formula; system; functional; remark; total energy relative to the wurtzite structure [meV per formula unit]
nitrogen-deficient layered hexagonal GaN (no buckling allowed) with Be at a cation fraction of 12.5% compensated by vacancies at 4.17% of the nitrogen positions; stress-free, one quasi-random Ga42Be6N46 cell; r2SCAN; not checked against measurements; 452.5
layered hexagonal (held flat) Al0.75Sc0.25N with Zn on 6.25% of the cation sites and compensating vacancies on 2.08% of the N sites; stress-free, one quasi-random Al33Sc12Zn3N47 cell; HSE06 on r2SCAN+rVV10 geometries; not checked against measurements; 109.1
ZB Al0.67Sc0.33N containing 2.08% boron (cation basis); stress-free, one quasi-random Al31Sc16BN48 cell; r2SCAN; not checked against measurements; 109.8
zinc blende GaN co-doped with 25% Ca and 25% Hf on the cation sites; stress-free, one quasi-random Ga24Ca12Hf12N48 cell; PBEsol; not checked against measurements; 98.3
zinc blende GaN co-doped with 2.08% Li and 4.17% Zr on the cation sites; stress-free, one quasi-random Ga45Zr2LiN48 cell; PBEsol; not checked against measurements; 21.8
ZB Al0.75Sc0.25N containing 16.7% gallium (cation basis); stress-free, one quasi-random Al28Sc12Ga8N48 cell; r2SCAN; not checked against measurements; 89.1
zinc blende AlN with Mg on 12.5% of the cation sites and Sn on 12.5% of the cation sites; stress-free, one quasi-random Al36Mg6Sn6N48 cell; LDA; not checked against measurements; 15.1
ZB AlN containing 16.7% lanthanum (cation basis); stress-free, one quasi-random Al40La8N48 cell; PBEsol; not checked against measurements; 1.8
AlN, layered hexagonal, buckling suppressed by constraint, Yb dopant on 16.7% of cation sites; stress-free, one quasi-random Al40Yb8N48 cell; PBEsol; not checked against measurements; 172.7
vacancy-compensated Ge-doped zinc-blende Zn0.67Mg0.33O (Ge on 2.08% and vacancies on 2.08% of cation sites); stress-free, one quasi-random Zn30Mg16GeO48 cell; PBEsol; not checked against measurements; 28.7
rock salt GaN with Zn on 8.33% of the cation sites and Nb on 4.17% of the cation sites; stress-free, one quasi-random Ga42Zn4Nb2N48 cell; LDA; the same calculation in r2SCAN+rVV10 missed its lab check; 778.8
ZB Al0.67Sc0.33N containing 16.7% yttrium (cation basis); stress-free, one quasi-random Al24Sc16Y8N48 cell; r2SCAN; not checked against measurements; 153.8